Computed values

Mo at the Σ11 (113)[1-10] symmetric tilt grain boundary in fcc Ir, substituting on the most open Ir site, one solute atom per 0.86 nm² by r²SCAN (remark: this method missed its lab check) -> E_seg vs. substitutional solute in bulk Ir (E_seg < 0: segregation favored) 0.06 eV
interfacial W in the Ir(111)/Ti-TiN(111) coincidence interface (Ti-terminated TiN), one solute atom per 1.02 nm², matched at 16:13 surface cells, rotated by 13.9°, TiN strained by 0.8% and 0.8% by RPBE (remark: not checked against measurements; an idealized interface, with no sites tried inside the TiN) -> segregation energy at the preferred site with respect to the substitutional position in bulk Ir (negative = exothermic) 0.20 eV
Ti at the coincidence interface of Ir(111) with O-terminated α-quartz SiO2(0001), substituting on the most compressed Ir site, one solute atom per 0.83 nm², matched at 13:4 surface cells, rotated by 13.9°, SiO2 strained by -0.4% and -0.4% by r²SCAN (remark: not checked against measurements; an idealized interface, with no sites tried inside the SiO2; the partner has distorted) -> E_seg vs. substitutional solute in bulk Ir (E_seg < 0: segregation favored) -0.97 eV
P at the Ir/β-Si3N4 coincidence phase boundary, (111) plane of Ir against (0001) plane of β-Si3N4, one solute atom per 1.60 nm², matched at 25:3 surface cells, rotated by 30°, Si3N4 strained by 3.2% and 3.2% by r²SCAN (remark: not checked against measurements; an idealized interface, with no sites tried inside the Si3N4) -> segregation energy at the preferred site with respect to the substitutional position in bulk Ir (negative = exothermic) -2.28 eV